DFT results

DFT-PBE run on monoclinic ordered Hf₀.₂₅Zr₀.₇₅Se₂ [Pm] finished: atomic volume = 24 Å3/atom
DFT (LDA) run on tetragonal Ti₂PbBaS₆ [P4/mmm] finished: computed electronic band gap = 0.0 eV
RPBE run on hexagonal PdCo₃ [P-6m2] finished: magnetic moment = 1.4 μB per atom
DFT (LDA) run on orthorhombic WVSi₂ [Pmmm] finished: incompressibility = 218 GPa
DFT (LDA) run on monoclinic Ge₄SSeTe₂ [Cm] finished: atomic volume = 23 Å3/atom
PBE0 run on orthorhombic SnZnPAs [I2₁2₁2₁] finished: computed electronic band gap = 1.8 eV
DFT-PBEsol run on elemental silicon, at 8 gigapascals finished: shear modulus (VRH average) = 62.03 GPa, Young's modulus E in the Hill approximation = 159.8 GPa, elastic stiffness c11 = 187.4 GPa, elastic stiffness c12 = 95.21 GPa, elastic stiffness c44 = 75.68 GPa [experiment: Si (Fd-3m) at ambient pressure: shear modulus = 68.1 GPa (treated as isotropic solid), Young's modulus = 162 GPa, C12 = 63.93 GPa (298 K), C44 = 79.6 GPa (single crystal, 298 K, adiabatic); Si (diamond structure, Fd-3m) at ambient pressure: C11 = 167.4 GPa (elastic wave velocity)]
DFT (r2SCAN) run on rhombohedral ScY₃O₆ [R-3] finished: atomic volume = 14 Å3/atom
PET-OMAD-S (machine-learned potential) run on tetragonal PtMoSi [I4mm] (remark: without LO-TO splitting) finished: maximum zone-center phonon frequency (no LO-TO splitting) = 327 cm-1
DFT-PBEsol run on ZrHf₂S₆, sheet, -0.75% equibiaxial in-plane strain finished: mean NN distance = 2.528 Å, thickness excluding van der Waals radii = 2.927 Å, d_min(Hf–first shell) = 2.525 Å, longest Hf–X distance (X = first-shell neighbor) = 2.530 Å
DFT-PBEsol run on monoclinic Zr₂Hf₅C₇ [C2/m] finished: lattice constant a = 10.85 Å, b lattice parameter = 3.269 Å, lattice parameter c = 9.809 Å, density = 11.12 g/cm³, mean NN distance = 2.303 Å, interaxial angle β in the conventional cell = 95.76 degrees
SevenNet-0 (machine-learned potential) run on trigonal Mo₂VN₃ [P-3m1] finished: incompressibility = 368 GPa
hybrid DFT (HSE06) run on h-scandium(III) nitride finished: computed minimum direct energy gap = 2.313 eV [experiment: ScN (rock-salt, Fm-3m): smallest direct gap = 2.1 eV]
DFT (r2SCAN) run on Ce3ZrO8 [C2/m] finished: E_form = -3.7 eV atom⁻¹
DFT-PBEsol run on SnSi7Ge8 [P-4m2] finished: lattice constant a = 3.978 Å, lattice parameter c = 22.47 Å, density = 4.186 g/cm³, mean NN distance = 2.424 Å, d_min(Si–first shell) = 2.406 Å, longest Si–X distance (X = first-shell neighbor) = 2.418 Å
DFT-PBEsol run on tetragonal Ti₂CaSrO₆ [P4/mmm] finished: computed electronic band gap = 1.8 eV
SevenNet-l3i5+D3(BJ) (machine-learned potential) run on wurtzite gallium(III) antimonide [P6₃mc] finished: atomic volume = 28 Å3/atom
EAM (force field) run on rhombohedral Cu₂AgCo [R-3m] finished: lowest zone-center optical phonon frequency (negative if imaginary) = 52.28 cm-1
HSEsol run on hexagonal BePbS₂ [P-6m2] finished: computed minimum direct energy gap = 1.672 eV
PBE+D3(BJ) run on trigonal Sn₂VS₆ [P-3m1] finished: atomic volume = 21 Å3/atom
PET-OMAD-S (machine-learned potential) run on cubic elemental selenium [Pm-3m] (remark: doubtful: it includes the strain energy of another functional's geometry) finished: E − E(P3121) = 92.67 meV atom⁻¹
DFT (LDA) run on trigonal MoVN₂ [P-3m1], biaxial ε_∥ = +1.5%, (0001) plane finished: density of states within about 0.2 eV of the Fermi energy = 0.480 states/eV per atom, mean Fermi velocity ⟨v_F⟩ = 4.798 10⁵ m/s
DFT-PBEsol run on MnAlPb [P4/nmm] finished: atomic volume = 18 Å3/atom
DFT-PBE run on monoclinic Ti₃SiO₈ [C2/m], biaxial ε_∥ = +0.8%, (001) plane finished: atomic volume = 10 Å3/atom